TaNbP2 (Pmm2, orthorhombic) ([001]–[010] shear strain: +1.8%) was studied in DFT (PBE), where its near-Fermi-level density of states (DOS, window half-width ≈ 0.2 eV) equals 0.180 states/eV per atom.
Within DFT (PBEsol), TiZrCN (P4/mmm, tetragonal) (uniaxially strained by +1.5% along [100]) is found to have a near-Fermi-level density of states (DOS, window half-width ≈ 0.2 eV) of 0.324 states/eV per atom, an average vF of 6.209 10⁵ m/s, an E(ε) − E(0) of 3.059 meV per atom and a uniaxial stress (tension positive) of 5.952 GPa.
TaNbMo2 (P2/m, monoclinic) (uniaxially strained by +3.6% along [100]) was studied in rSCAN, where its near-Fermi-level density of states (DOS, window half-width ≈ 0.2 eV) equals 0.637 states/eV per atom and its average vF equals 6.372 10⁵ m/s.
Within DFT (PBE), Si2HfMo2N5 (R3m, rhombohedral) (in the unit cell of Si2VMo2N5) is found to have a near-Fermi-level density of states (DOS, window half-width ≈ 0.2 eV) of 0.307 states/eV per atom.
Ni3AgAl4 (Cmmm, orthorhombic) ((001) in-plane biaxial strain of +1.5%, no out-of-plane cell relaxation) was studied in DFT (PBEsol), where its near-Fermi-level density of states (DOS, window half-width ≈ 0.2 eV) equals 0.326 states/eV per atom and its average in-plane stress (σxx + σyy)/2 (tensile > 0) equals 4.566 GPa.
Within DFT (PBE), fcc Ni is found to have a near-Fermi-level density of states (DOS, window half-width ≈ 0.2 eV) of 1.695 states/eV per atom, an average vF of 2.758 10⁵ m/s, a spin polarization around the Fermi energy of -79.49 %, a Hill-averaged shear modulus GH of 93.82 GPa, an E_VRH of 242.9 GPa and an elastic stiffness c11 of 274.3 GPa. In the lab, Ni (Fm-3m) shows a shear modulus of 80 GPa, a Young's modulus of 200 GPa (annealed) and a C11 of 246.5 GPa (single crystal, 293 K, adiabatic).
Within MS2, SnCdSe2 (P4/mmm, tetragonal) is found to have a near-Fermi-level density of states (DOS, window half-width ≈ 0.2 eV) of 0.188 states/eV per atom.
Ti2GeSi3 (Amm2, orthorhombic) was studied in DFT (PBEsol), where its near-Fermi-level density of states (DOS, window half-width ≈ 0.2 eV) equals 0.816 states/eV per atom.
Within DFT (PBEsol), B20 NiSi (P213, cubic) is found to have a near-Fermi-level density of states (DOS, window half-width ≈ 0.2 eV) of 0.343 states/eV per atom.
Au4PbGeP4 (Amm2, orthorhombic) (biaxially strained by +0.75% in the (010) plane) was studied in DFT (PBE), where its near-Fermi-level density of states (DOS, window half-width ≈ 0.2 eV) equals 0.340 states/eV per atom, its E(ε) − E(0) equals 1.690 meV per atom and its average in-plane stress (σxx + σyy)/2 (tensile > 0) equals 1.699 GPa.
Within LAK, V2O5 (I4/mmm, tetragonal) is found to have a near-Fermi-level density of states (DOS, window half-width ≈ 0.2 eV) of 0.222 states/eV per atom.
A two-dimensional structure of MoReS4 was studied in WC, where its near-Fermi-level density of states (DOS, window half-width ≈ 0.2 eV) equals 0.606 states/eV per atom.
Within PBE+D3(BJ), BiSe (P21/c, monoclinic) is found to have a near-Fermi-level density of states (DOS, window half-width ≈ 0.2 eV) of 0.377 states/eV per atom and an energy relative to the P-3m1 phase of 139.8 meV per atom.
Within r²SCAN+D3(BJ), Zr2Se3Te (Cm, monoclinic) (biaxially strained by -1% in the (100) plane) (remark: doubtful) is found to have a near-Fermi-level density of states (DOS, window half-width ≈ 0.2 eV) of 0.053 states/eV per atom.
Within PBE+D3(BJ), VPt2Se4Te2 (P-3m1, trigonal) (biaxially strained by +1% in the (0001) plane) is found to have a near-Fermi-level density of states (DOS, window half-width ≈ 0.2 eV) of 0.516 states/eV per atom, a spin polarization around the Fermi energy of 68.69 %, a max. atomic spin moment ms of 1.683 μB, an E(ε) − E(0) of 1.852 meV per atom and an average in-plane stress (σxx + σyy)/2 (tensile > 0) of 1.359 GPa.
Within r2SCAN meta-GGA, SnSi4C (P3m1) (-0.8% biaxial strain in the (0001) plane) is found to have a near-Fermi-level density of states (DOS, window half-width ≈ 0.2 eV) of 0.186 states/eV per atom, an E(ε) − E(0) of 1.273 meV per atom and an average in-plane stress (σxx + σyy)/2 (tensile > 0) of -1.249 GPa.
Within revTPSS, IrCo3 (P-6m2, hexagonal) (biaxially strained by +1% in the (0001) plane) is found to have a near-Fermi-level density of states (DOS, window half-width ≈ 0.2 eV) of 1.109 states/eV per atom, an average vF of 2.822 10⁵ m/s, a spin polarization around the Fermi energy of -18.95 % and a max. atomic spin moment ms of 1.731 μB.
PdNiSi2 (P4mm, tetragonal) was studied in DFT-LDA, where its near-Fermi-level density of states (DOS, window half-width ≈ 0.2 eV) equals 0.274 states/eV per atom and its average vF equals 6.543 10⁵ m/s.
Fe4PtNi5 (P2/m, monoclinic) ((100) in-plane biaxial strain of -4.5%, no out-of-plane cell relaxation) was studied in DFT (PBE), where its near-Fermi-level density of states (DOS, window half-width ≈ 0.2 eV) equals 0.821 states/eV per atom, its spin polarization around the Fermi energy equals -35.06 % and its max. atomic spin moment ms equals 2.521 μB.
InNaO (P4/mmm, tetragonal) (biaxially strained by +1.5% in the (110) plane) was studied in WC, where its near-Fermi-level density of states (DOS, window half-width ≈ 0.2 eV) equals 0.221 states/eV per atom.
Ru3NiGeSi3 (Pm, monoclinic) was studied in DFT (PBEsol), where its near-Fermi-level density of states (DOS, window half-width ≈ 0.2 eV) equals 0.383 states/eV per atom.
YAg3 (Fm-3m, cubic) was studied in DFT (PBEsol), where its near-Fermi-level density of states (DOS, window half-width ≈ 0.2 eV) equals 0.602 states/eV per atom and its average vF equals 6.098 10⁵ m/s.
VSn2S2Se4 (C2/m, monoclinic) was studied in DFT (PBE), where its near-Fermi-level density of states (DOS, window half-width ≈ 0.2 eV) equals 0.574 states/eV per atom, its spin polarization around the Fermi energy equals 58.68 % and its max. atomic spin moment ms equals 1.133 μB.
Within LDA (VWN), SiPb (P63/mmc, hexagonal) is found to have a near-Fermi-level density of states (DOS, window half-width ≈ 0.2 eV) of 0.589 states/eV per atom.
A two-dimensional structure of NbWS4 (in-plane strain: +1%, biaxial) was studied in rSCAN, where its near-Fermi-level density of states (DOS, window half-width ≈ 0.2 eV) equals 0.393 states/eV per atom.
ZrNb2Si2Ge (Cmmm, orthorhombic) (P = 15 GPa) was studied in DFT (PBE), where its near-Fermi-level density of states (DOS, window half-width ≈ 0.2 eV) equals 0.461 states/eV per atom.
NdPd2Si2 (I4/mmm, tetragonal) (biaxially strained by +1.6% in the (001) plane) was studied in DFT (PBEsol) (remark: doubtful: the run may have ended in a false, metastable or unconverged electronic or spin state), where its near-Fermi-level density of states (DOS, window half-width ≈ 0.2 eV) equals 1.980 states/eV per atom, its spin polarization around the Fermi energy equals 70.23 %, its max. atomic spin moment ms equals 3.015 μB and its E(ε) − E(0) equals 15.95 meV per atom.
Within DFT (PBE), CaCu5-type GdCo5 (uniaxially strained by -3% along [0001]) is found to have a near-Fermi-level density of states (DOS, window half-width ≈ 0.2 eV) of 1.696 states/eV per atom, a spin polarization around the Fermi energy of -78.21 %, a max. atomic spin moment ms of 6.636 μB, an E(ε) − E(0) of 6.773 meV per atom and a uniaxial stress (tension positive) of -4.797 GPa.
Within optB88-vdW, Zr2IrRuNi2Si4 (C222, orthorhombic) is found to have a near-Fermi-level density of states (DOS, window half-width ≈ 0.2 eV) of 0.520 states/eV per atom.
Within optB88-vdW, RuNi (R-3m, rhombohedral) (biaxially strained by +2% in the (0001) plane) is found to have a near-Fermi-level density of states (DOS, window half-width ≈ 0.2 eV) of 1.478 states/eV per atom, an average vF of 3.488 10⁵ m/s, an E(ε) − E(0) of 15.60 meV per atom and an average in-plane stress (σxx + σyy)/2 (tensile > 0) of 9.517 GPa.
Within DFT (PBEsol), PtF2 (P42/mnm, tetragonal) (remark: doubtful: the cells may be in different spin or electronic states, so their differences needn't come from the stated change) is found to have a near-Fermi-level density of states (DOS, window half-width ≈ 0.2 eV) of 0.699 states/eV per atom.
Within DFT (PBEsol), a two-dimensional structure of HfSn3Se8 (remark: doubtful) is found to have a near-Fermi-level density of states (DOS, window half-width ≈ 0.2 eV) of 0.093 states/eV per atom.